Simulation summary

| compound | case | functional | remark | reaction barrier [eV] | activation energy of the reverse reaction starting from the adsorbed products [eV] | overall energy barrier including desorption (largest rise from any state to a later one) [eV] |
|---|---|---|---|---|---|---|
| amorphous SiO2 with 4.1 OH/nm² | reaction O-H* + O-Fe(iPr-amd)* → (O)2Fe* + HiPr-amd (later ligand exchange; following O-H* + Fe(iPr-amd)2 → O-Fe(iPr-amd)* + HiPr-amd; the grafted Fe is bonded to one O of the surface; iPr-amd = N,N'-diisopropylacetamidinato), 1.45 nm² supercell | HSE06-D3(BJ)//r2SCAN+rVV10 | r2SCAN+rVV10 missed its lab check on barriers; a lower path may exist; may be largely strain; one patch of a glass that a learned potential made | 0.15 | 1.05 | 2.33 |